{"compound": "MnYCsSe3", "space_group": "#63", "method": "DFT (r2SCAN)", "mass density [g/cm^3]": 4.56, "decomposition energy (negative if stable) [meV per atom]": -9, "cohesive energy per atom [eV atom⁻¹]": 4.30}
{"compound": "CoMoTi4", "space_group": "#156", "method": "DFT (r2SCAN)", "mass density [g/cm^3]": 6.24, "decomposition energy (negative if stable) [meV per atom]": 80, "cohesive energy per atom [eV atom⁻¹]": 4.95, "DOS at the Fermi level [per eV per atom]": 0.93}
{"compound": "Fe3Co2", "space_group": "R-3m", "method": "DFT (r2SCAN)", "mass density [g/cm^3]": 8.27, "decomposition energy (negative if stable) [meV per atom]": 33, "cohesive energy per atom [eV atom⁻¹]": 4.85, "DOS at the Fermi level [per eV per atom]": 0.42}
{"compound": "Co3FeDy2", "space_group": "#166", "method": "DFT (r2SCAN)", "mass density [g/cm^3]": 9.97, "decomposition energy (negative if stable) [meV per atom]": 43, "DOS at the Fermi level [per eV per atom]": 0.54}
{"compound": "Hf3Ti2Ga3", "space_group": "P63/mcm", "method": "DFT (r2SCAN)", "mass density [g/cm^3]": 9.65, "decomposition energy (negative if stable) [meV per atom]": -48, "cohesive energy per atom [eV atom⁻¹]": 5.21, "DOS at the Fermi level [per eV per atom]": 0.55}
{"compound": "Ti6ON5", "space_group": "#12", "method": "DFT (r2SCAN)", "mass density [g/cm^3]": 5.41, "decomposition energy (negative if stable) [meV per atom]": 3, "cohesive energy per atom [eV atom⁻¹]": 6.66, "DOS at the Fermi level [per eV per atom]": 0.49}
{"compound": "MnGaGe", "space_group": "P4/nmm", "method": "DFT (r2SCAN)", "mass density [g/cm^3]": 6.73, "decomposition energy (negative if stable) [meV per atom]": 38, "cohesive energy per atom [eV atom⁻¹]": 3.43, "DOS at the Fermi level [per eV per atom]": 0.43}
{"compound": "LuRuGe", "space_group": "Pnma", "method": "DFT (r2SCAN)", "mass density [g/cm^3]": 10.80, "decomposition energy (negative if stable) [meV per atom]": 29, "cohesive energy per atom [eV atom⁻¹]": 5.58, "DOS at the Fermi level [per eV per atom]": 0.77}